SiO2(101) (α-cristobalite, single SiOH: 4.9 nm⁻²), surface O atom (bonded to Si, and to In of the adsorbate; 0.3 Å below the adsorbate-free surface's top heavy atom) beside the adsorbed product of the step O-InMe2* + H2O → O-InMe(OH)* + CH4 (earlier: InMe3 binds at O-H and loses Me as CH4), coverage = 0.61/nm2
functional: r2SCAN+rVV10
remark: the product may have lower forms
bond length d(O-Si): 1.58 angstrom
O–In(ads) bond length: 2.01 angstrom